First-principles data

Crystal  Case  Method  Remark  Quadrupole coupling C_Q of ¹⁷O [MHz]
amorphous InGaZnO₄ generated with a cooling rate of 270 K/ps  O atom (bonded to 1 In and 3 Zn at 1.90 to 2.27 Å), pristine, quenched model 3  r²SCAN with semicore states  such values missed their lab check; a learned potential made the glass  1.40